DFT results

Q: What does DFT (LDA) give for MnTe2 [Cmcm, orthorhombic]?
A: The density of states within about 0.4 eV of the Fermi level is 0.369 states/eV per atom and the largest spin moment on one atom is 3.289 μB.
In experiments on MnTe2 (cubic, Pa-3), the ordered moment is 5 μB (for Mn, 4.2 K).

Task: estimate the MGGAC result for the point defect V_Sb (q = 0) in NbZrSb [I4/mmm, tetragonal] (30-atom cell).
Answer: density of states within about 0.4 eV of the Fermi level 0.595 states/eV per atom